Calculated properties

According to r2SCAN+rVV10, a (001)-oriented surface of monoclinic GaGeKS4 in P2_1 has an E_surf of 0.2 J/m2.
At the r2SCAN level, a (111)-oriented surface of monoclinic Cu5Ge2Se7 in C2 shows an E_surf of 0.5 J/m2.
According to PBEsol, a (10-11)-oriented surface of hexagonal CuSb in P6_3/mmc has an E_surf of 0.8 J/m2.
At the r2SCAN level, a (01-12)-oriented surface of rhombohedral Al3IrZr2 in R-3m shows an E_surf of 2.1 J/m2.
At the r2SCAN level, a (102)-oriented surface of orthorhombic Mn3Sn2 in Pnma shows an E_surf of 1.0 J/m2.
According to r2SCAN+rVV10, a (11-1)-oriented surface of monoclinic BaBr3Cu in P2_1/c has an E_surf of 0.3 J/m2.
At the r2SCAN+rVV10 level, a (210)-oriented surface of tetragonal N2TaZr in P4/mmm shows an E_surf of 2.1 J/m2.
According to r2SCAN, a (10-1)-oriented surface of triclinic I3O9Tl2 in P-1 has an E_surf of 0.3 J/m2.
According to r2SCAN, a (10-1)-oriented surface of monoclinic Ca16Ge16N31P in C2 has an E_surf of 2.0 J/m2.
According to PBEsol, a (0001)-oriented surface of hexagonal HfSc in P-6m2 has an E_surf of 1.7 J/m2.
At the r2SCAN level, a (011)-oriented surface of orthorhombic Ca6Pt5 in Immm shows an E_surf of 0.9 J/m2.
At the r2SCAN level, the (310) surface of Cr5B3 in I4/mcm (no spin) shows an E_surf of 3.9 J/m2.
According to r2SCAN, a (213)-oriented surface of tetragonal Si3Ta2V3 in I4cm has an E_surf of 2.5 J/m2.
At the r2SCAN level, a (013)-oriented surface of orthorhombic CaCuPd in Imma shows an E_surf of 1.1 J/m2.
At the r2SCAN+rVV10 level, a (102)-oriented surface of tetragonal Cd2CuGaTe4 in I-4 shows an E_surf of 0.4 J/m2.
According to r2SCAN, a (01-12)-oriented surface of 1:2 ordered perovskite barium magnesium niobium oxide (remark: may be polar) has an E_surf of 1.6 J/m2.
According to r2SCAN, a (111)-oriented surface of sodalite-type Al6Ca4O12S in I-43m (remark: may be polar) has an E_surf of 1.5 J/m2.
At the r2SCAN level, a (010)-oriented surface of monoclinic LiO8Ta3 in C2/c shows an E_surf of 1.2 J/m2.
At the r2SCAN+D4 level, a (101)-oriented surface of orthorhombic AlCY in Cmcm shows an E_surf of 1.1 J/m2.
At the r2SCAN level, the (100) surface of Fe8Ga in I4/mmm shows an E_surf of 2.2 J/m2.
According to r2SCAN+rVV10, a (11-23)-oriented surface of rhombohedral AsBiSnZn in R3m has an E_surf of 0.5 J/m2.
According to r2SCAN, a (211)-oriented surface of tetragonal HoPr2Si2 in P4/mbm has an E_surf of 1.2 J/m2.
At the r2SCAN level, a (010)-oriented surface of monoclinic AlNaO8Ti3 in Cm shows an E_surf of 0.9 J/m2.
According to r2SCAN, a (0001)-oriented surface of hexagonal B4ScV in P6/mmm has an E_surf of 3.5 J/m2.
At the r2SCAN level, a (061)-oriented surface of orthorhombic Al2B2CoMn2 in Cmmm shows an E_surf of 2.0 J/m2.
At the r2SCAN+rVV10 level, the (001) surface of Ag16Sn7RuTe8S16 in P1 (remark: may be polar) shows an E_surf of 0.5 J/m2.
At the PBEsol level, a (10-11)-oriented surface of trigonal OZr2 in P312 shows an E_surf of 2.0 J/m2.
According to r2SCAN, a (30-2)-oriented surface of monoclinic Cd2Hg2Te5Zn in C2 has an E_surf of 0.2 J/m2.
According to r2SCAN+rVV10, a (110)-oriented surface of tetragonal Ge3V5 in I4/mcm has an E_surf of 2.3 J/m2.
At the r2SCAN level, the (201) surface of V6CoSi in Pm-3 shows an E_surf of 2.8 J/m2.
At the r2SCAN level, a (01-15)-oriented surface of rhombohedral S2Se3Y6 in R-3m shows an E_surf of 0.9 J/m2.
At the PBEsol level, a (11-21)-oriented surface of hexagonal CuGa3Ta2 in P6_3/mmc shows an E_surf of 1.9 J/m2.